| formula | space group | functional | result |
|---|---|---|---|
| PtGeS4 | P2/m, monoclinic | r²SCAN | r²SCAN bandgap excluding SOC 1.26 eV |
| CoNiSb6 | C2/m | r²SCAN | number of electrons in occupied 5p states per Sb atom 3.3; antimony 5p band centre (filled states only, Fermi level at zero) -3.63 eV |
| La2Cu3InGa4 | P-4m2 | r²SCAN | stiffness matrix element C11 160 GPa; stiffness matrix element C12 32.4 GPa; stiffness matrix element C13 67.2 GPa; stiffness matrix element C33 134 GPa; stiffness matrix element C44 59.5 GPa; stiffness matrix element C66 39.8 GPa |
| CoPdTe4 | C2/m, monoclinic | r2SCAN+rVV10 | ε′(633 nm) -5.2; imaginary dielectric function ε_2(633 nm) 24 |
| ScHfCoNi | F-43m, cubic | r²SCAN | electronic density of states N(E_F) with SO coupling 0.69 per eV per atom; atomization energy per atom with SOC 5.19 eV atom⁻¹ |
| Ba8RhAg2Au | P2/m, monoclinic | r²SCAN | volume per atom 48.3 Å³ per atom |
| Ti2Zn2GaAl | P-6m2, hexagonal | r²SCAN | ε′(633 nm) 3.3; imaginary dielectric function ε_2(633 nm) 15 |
| Cs2Li4BiAs | Pmm2 | r2SCAN+rVV10 | Li–Li nearest-neighbor distance 2.55 Å; NN Li–As separation 2.59 Å; NN Li–Bi separation 2.81 Å; NN Cs–Li separation 3.56 Å |
| SrY2CrN4 | Cmcm | r²SCAN | NN Cr–N separation 1.80 Å; NN Y–N separation 2.32 Å; NN Sr–N separation 2.82 Å |
| Sc3AuAl3Sn2 | P-62m, hexagonal | r²SCAN | interband part of Im ε(ω) at a photon energy of 3 eV 16; interband part of Im ε(ω) at a photon energy of 5 eV 9.7 |
| Ag3Au7Sn2 | P2/m, monoclinic | r²SCAN | number of electrons in occupied 4d states per Ag atom 9.9; silver 4d band centre (filled states only, Fermi level at zero) -4.78 eV; number of electrons in occupied 5d states per Au atom 9.7; gold 5d band centre (filled states only, Fermi level at zero) -4.52 eV; number of electrons in occupied 5s states per Sn atom 1.7; tin 5s band centre (filled states only, Fermi level at zero) -7.46 eV |
| Cr2MoO8 | Cmm2, orthorhombic | r2SCAN+U+rVV10 | G 36.2 GPa; tensile modulus 93.2 GPa; Poisson's ratio ν 0.29; volumetric mass density 3.79 g/cm^3; bulk modulus 37.1 GPa; Ranganathan–Ostoja-Starzewski anisotropy index 5.7 |